DFT results

formula; space group; functional; result
Sr2AgSi3; Fddd; r²SCAN; "intraband plasma frequency 1.15 eV; Fermi velocity v_F (rms) 2.57 ×10⁵ m/s; product of resistivity and mean free path 102 ×10⁻¹⁶ Ω m²; ħω_p,min 0.78 eV; largest principal value of ω_p 1.32 eV; best-axis ρλ 79.6 ×10⁻¹⁶ Ω m²"
SrCoSeO6; C2; r²SCAN+U shifted to the HSE06 gap; "RI at 589 nm (13° from the c axis) 2.05; RI at 589 nm (vibration direction 13° from a) 2.32; refractive index along the b axis at 589 nm 2.36"
CsSrGaSe3; Cmcm; r²SCAN+rVV10; "cesium 5p occupation number per atom 6.0; Cs 5p-band center vs. VBM (occupied states) -7.93 eV; gallium 4s occupation number per atom 1.1; Ga 4s-band center vs. VBM (occupied states) -6.63 eV; gallium 4p occupation number per atom 1.8; selenium 4p occupation number per atom 4.9"
AcRhF7; P21; r²SCAN; "energy above hull (E_hull) 0.0 meV atom⁻¹; atomisation energy per atom 4.64 eV per atom; ρ_calc 5.38 g/cm3; E_form (SOC) -2.964 eV per atom"
C16H11Cl2NO4; P-1; HSE06; "computed min. direct gap 3.69 eV; computed E_g (with SOC) 3.69 eV"
selenium monosulfide; P2_12_12_1; r²SCAN+rVV10; atomic volume 26.2 Å³ per atom
Ta6VMn5; Cmmm; r²SCAN; "DOS at E_F with SOC 0.41 per eV per atom; SOC-corrected cohesive energy 5.59 eV per atom"
La4GeP2; Cmcm; r²SCAN+rVV10; "rigidity modulus 28.5 GPa; Young's modulus 73.7 GPa; transverse contraction ratio 0.29; ρ_calc 5.47 g/cm3; bulk modulus 59.5 GPa; universal elastic anisotropy index 0.61"